- tetragonal Sc6Cu2Ga3Sn in I4mm: MACE-MPA-0 (machine-learned potential) minimum optical phonon frequency ω_min at the Γ point (imaginary modes negative) 28.07 cm^-1
- La4Sc2O in I4/mmm: r2SCAN+D3(BJ)-ATM average volume per atom 30.3 Å^3/atom
- tetragonal MgAu2SnS4 in I-42m: hybrid DFT (HSE06) computed electronic band gap 0.60 eV
- monoclinic Nb10Cr in C2/m: DFT-PBEsol average volume per atom 16.9 Å^3/atom